Crystal  System  Theory  Remark  C_Q (e²qQ/h) of ¹⁷O [MHz]
amorphous InGaZnO4 with a low mass density of 4.75 g cm⁻³  O atom (bonded to 3 In; 3.89 Å from the defect) at interstitial H (charge -1; as a hydroxyl; nearest metals Ga at 2.4 Å, In at 2.5 Å, Zn at 2.7 Å, In at 2.9 Å and In at 3.0 Å)  HSE06 on r2SCAN geometries  such values missed their lab check; a learned potential made the glass; metals trap two of the electrons, and in HSE06 such forms are almost never as stable as charge +1  4.54